crystal; system; method; remark; result
an O vacancy with added 2 H near the interface of amorphous SiO2 on amorphous InGaZnO4; 3.3 Å into the amorphous InGaZnO4 from interface 1; HISS; "one site in one model; the glass itself may hold the carrier; the passivant doesn't stay bonded at the defect; includes a wider rearrangement of the stack; an unsure charge correction; the same calculation in HSE06 missed its lab check"; transition level above valence band of amorphous InGaZnO4 (+4/+2) 3.35 eV
an O vacancy with added N near the interface of amorphous Al2O3 on amorphous InGaZnO4; 1.2 Å into the amorphous Al2O3 from interface 1; hybrid DFT (HSE06); "one site in one model; the glass itself may hold the carrier; includes a wider rearrangement of the stack; this method missed its lab check"; transition level above valence band of amorphous InGaZnO4 (+2/0) 1.84 eV